DFT results

At the ωB97X-D3(BJ) level, the gas-phase protonolysis TS for ZrCl₄ + HN(CH₃)₂ → Zr(N(CH₃)₂)Cl₃ + HCl (singlet pathway) shows a Zr-Cl distance (breaking bond) of 3.06 Å, a Zr-Cl Mayer bond order (breaking bond) of 0.26, a H-N distance (breaking bond) of 1.93 Å, a H-N Mayer bond order (breaking bond) of 0.05, a Zr-N distance (forming bond) of 2.01 Å and a Zr-N Mayer bond order (forming bond) of 0.97.